First-principles data

wurtzite OZn, Hf incorporated on the Zn sublattice, charge +2, no free-carrier scattering, 1e20 defects/cm³ by HSE06 (partly with r2SCAN force constants) + T-matrix and Boltzmann transport (remark: the same calculation in r2SCAN missed its lab check on dopants that give free carriers; the defect's scattering is probably a little low; the change in the bonds probably reaches beyond the atoms calculated; the longest shear waves are probably too slow) -> mean phonon scattering rate at 0.5 THz due solely to defect-induced IFC changes 0.38 ns⁻¹, mean phonon scattering rate at 1 THz due solely to defect-induced IFC changes 4.3 ns⁻¹
diamond cubic Si, substitutional I atom, charge +1, no free-carrier scattering, 1e20 defects/cm³ by r2SCAN + T-matrix and Boltzmann transport (remark: this method missed its lab check on dopants that give free carriers; rough, as its electronic state depends on the k-points) -> mean phonon scattering rate at 1 THz due solely to defect-induced IFC changes 0.41 ns⁻¹, mean phonon scattering rate at 1.5 THz due solely to defect-induced IFC changes 2.3 ns⁻¹, mean phonon scattering rate at 2 THz due solely to defect-induced IFC changes 9.5 ns⁻¹, mean phonon scattering rate at 3 THz due solely to defect-induced IFC changes 210 ns⁻¹, mean phonon scattering rate at 4 THz due solely to defect-induced IFC changes 170 ns⁻¹, mean phonon scattering rate at 6 THz due solely to defect-induced IFC changes 140 ns⁻¹
wurtzite AlN, interstitial C, charge -2, no free-carrier scattering, 1e20 defects/cm³ by PBEsol (partly with r2SCAN force constants) + T-matrix and Boltzmann transport (remark: the same calculation in r2SCAN missed its lab check on dopants that give free carriers; the defect's scattering is probably a little low; from a small supercell, whose images affect the defect strongly) -> mean phonon scattering rate at 2 THz due solely to defect-induced IFC changes 1.8 ns⁻¹, mean phonon scattering rate at 3 THz due solely to defect-induced IFC changes 10 ns⁻¹, mean phonon scattering rate at 4 THz due solely to defect-induced IFC changes 39 ns⁻¹, mean phonon scattering rate at 6 THz due solely to defect-induced IFC changes 180 ns⁻¹, mean phonon scattering rate at 8 THz due solely to defect-induced IFC changes 140 ns⁻¹, mean phonon scattering rate at 12 THz due solely to defect-induced IFC changes 130 ns⁻¹
zinc blende AlAs, Li incorporated on the Al sublattice, charge -2, no free-carrier scattering, 1e20 defects/cm³ by r2SCAN + T-matrix and Boltzmann transport (remark: this method missed its lab check on dopants that give free carriers; the defect's scattering is probably a little low; the change in the bonds probably reaches beyond the atoms calculated) -> mean phonon scattering rate at 0.5 THz due solely to defect-induced IFC changes 0.022 ns⁻¹, mean phonon scattering rate at 1 THz due solely to defect-induced IFC changes 0.41 ns⁻¹, mean phonon scattering rate at 1.5 THz due solely to defect-induced IFC changes 3.1 ns⁻¹, mean phonon scattering rate at 2 THz due solely to defect-induced IFC changes 30 ns⁻¹, mean phonon scattering rate at 3 THz due solely to defect-induced IFC changes 80 ns⁻¹, mean phonon scattering rate at 4 THz due solely to defect-induced IFC changes 68 ns⁻¹
ZnInGaO4 (R3m), Ge on Zn's site, ordered model, charge +2, no free-carrier scattering, 1e20 defects/cm³ by HSE06 (partly with r2SCAN force constants) + T-matrix and Boltzmann transport (remark: the same calculation in r2SCAN missed its lab check on dopants that give free carriers; the defect's scattering is probably a little low; the real, disordered material conducts heat much less well) -> mean phonon scattering rate at 0.5 THz due solely to defect-induced IFC changes 0.037 ns⁻¹, mean phonon scattering rate at 1 THz due solely to defect-induced IFC changes 0.70 ns⁻¹, mean phonon scattering rate at 1.5 THz due solely to defect-induced IFC changes 5.0 ns⁻¹, mean phonon scattering rate at 2 THz due solely to defect-induced IFC changes 36 ns⁻¹, mean phonon scattering rate at 3 THz due solely to defect-induced IFC changes 51 ns⁻¹, mean phonon scattering rate at 4 THz due solely to defect-induced IFC changes 63 ns⁻¹
cubic AsB, interstitial H, neutral, 1 unpaired electron, 1e20 defects/cm³ by HSE06 (partly with r2SCAN force constants) + T-matrix and Boltzmann transport (remark: the same calculation in r2SCAN missed its lab check; leaves out scattering by the defect's spin or reorientation; from a small supercell, whose images affect the defect strongly; rough, as an atom is too loosely held to be harmonic) -> mean phonon scattering rate at 1.5 THz due solely to defect-induced IFC changes 0.25 ns⁻¹, mean phonon scattering rate at 2 THz due solely to defect-induced IFC changes 0.92 ns⁻¹, mean phonon scattering rate at 3 THz due solely to defect-induced IFC changes 9.1 ns⁻¹, mean phonon scattering rate at 4 THz due solely to defect-induced IFC changes 89 ns⁻¹, mean phonon scattering rate at 6 THz due solely to defect-induced IFC changes 40 ns⁻¹, mean phonon scattering rate at 8 THz due solely to defect-induced IFC changes 27 ns⁻¹
zinc blende CSi, Bi incorporated on the Si sublattice, charge +1, no free-carrier scattering, 1e20 defects/cm³ by HSE06 (partly with r2SCAN force constants) + T-matrix and Boltzmann transport (remark: the same calculation in r2SCAN missed its lab check on dopants that give free carriers; the defect's scattering is probably a little low; from a small supercell, whose images affect the defect strongly) -> mean phonon scattering rate at 2 THz due solely to defect-induced IFC changes 0.028 ns⁻¹, mean phonon scattering rate at 3 THz due solely to defect-induced IFC changes 0.19 ns⁻¹, mean phonon scattering rate at 4 THz due solely to defect-induced IFC changes 0.92 ns⁻¹, mean phonon scattering rate at 6 THz due solely to defect-induced IFC changes 11 ns⁻¹, mean phonon scattering rate at 8 THz due solely to defect-induced IFC changes 77 ns⁻¹, mean phonon scattering rate at 12 THz due solely to defect-induced IFC changes 30 ns⁻¹
monoclinic Ga<sub>2</sub>O<sub>3</sub>, Sc incorporated on the Ga sublattice, octahedral Ga site, neutral, 1e20 defects/cm³ by r2SCAN + T-matrix and Boltzmann transport (remark: this method missed its lab check; the longest shear waves are probably too slow) -> mean phonon scattering rate at 1 THz due solely to defect-induced IFC changes 0.046 ns⁻¹
α-Al<sub>2</sub>O<sub>3</sub>, Cu incorporated on the Al sublattice, neutral, 2 unpaired electrons, 1e20 defects/cm³ by r2SCAN + T-matrix and Boltzmann transport (remark: this method missed its lab check; leaves out scattering by the defect's spin or reorientation) -> mean phonon scattering rate at 2 THz due solely to defect-induced IFC changes 0.046 ns⁻¹, mean phonon scattering rate at 3 THz due solely to defect-induced IFC changes 0.25 ns⁻¹, mean phonon scattering rate at 4 THz due solely to defect-induced IFC changes 0.82 ns⁻¹, mean phonon scattering rate at 6 THz due solely to defect-induced IFC changes 5.3 ns⁻¹, mean phonon scattering rate at 8 THz due solely to defect-induced IFC changes 16 ns⁻¹, mean phonon scattering rate at 12 THz due solely to defect-induced IFC changes 32 ns⁻¹
MgO (Fm-3m), Ge on Mg's site, charge +2, no free-carrier scattering, 1e20 defects/cm³ by PBEsol (partly with r2SCAN force constants) + T-matrix and Boltzmann transport (remark: the same calculation in r2SCAN missed its lab check on dopants that give free carriers; the defect's scattering is probably a little low) -> mean phonon scattering rate at 2 THz due solely to defect-induced IFC changes 0.17 ns⁻¹, mean phonon scattering rate at 3 THz due solely to defect-induced IFC changes 0.76 ns⁻¹, mean phonon scattering rate at 4 THz due solely to defect-induced IFC changes 2.1 ns⁻¹, mean phonon scattering rate at 6 THz due solely to defect-induced IFC changes 30 ns⁻¹, mean phonon scattering rate at 8 THz due solely to defect-induced IFC changes 82 ns⁻¹, mean phonon scattering rate at 12 THz due solely to defect-induced IFC changes 150 ns⁻¹
zinc blende InP, Si incorporated on the In sublattice, charge +1, no free-carrier scattering, 1e20 defects/cm³ by r2SCAN + T-matrix and Boltzmann transport (remark: this method missed its lab check on dopants that give free carriers; the defect's scattering is probably a little low) -> mean phonon scattering rate at 0.5 THz due solely to defect-induced IFC changes 0.014 ns⁻¹, mean phonon scattering rate at 1 THz due solely to defect-induced IFC changes 0.36 ns⁻¹, mean phonon scattering rate at 1.5 THz due solely to defect-induced IFC changes 5.3 ns⁻¹, mean phonon scattering rate at 2 THz due solely to defect-induced IFC changes 27 ns⁻¹, mean phonon scattering rate at 3 THz due solely to defect-induced IFC changes 60 ns⁻¹
bixbyite In<sub>2</sub>O<sub>3</sub>, interstitial Fe, charge +3, 5 unpaired electrons, no free-carrier scattering, 1e20 defects/cm³ by r2SCAN + T-matrix and Boltzmann transport (remark: this method missed its lab check on dopants that give free carriers; the defect's scattering is probably a little low; leaves out scattering by the defect's spin or reorientation) -> mean phonon scattering rate at 0.5 THz due solely to defect-induced IFC changes 0.71 ns⁻¹, mean phonon scattering rate at 1 THz due solely to defect-induced IFC changes 27 ns⁻¹, mean phonon scattering rate at 1.5 THz due solely to defect-induced IFC changes 310 ns⁻¹, mean phonon scattering rate at 2 THz due solely to defect-induced IFC changes 120 ns⁻¹, mean phonon scattering rate at 3 THz due solely to defect-induced IFC changes 170 ns⁻¹, mean phonon scattering rate at 4 THz due solely to defect-induced IFC changes 150 ns⁻¹